Computed values

rutile GeO2 in P42/mnm, Al on Ge's site next to N on O's site, charge +1, spin 1/2, about C1 symmetry, nucleus: Ge with 6 O at 1.82 to 2.03 Å, 2.78 Å from the atom with the most spin
functional: r²SCAN on HSE06 geometries
remark: this charge is never the stable one
e²qQ/h of ⁷³Ge: 20.9 MHz
Voronoi atomic spin population ρ: 0.009 electrons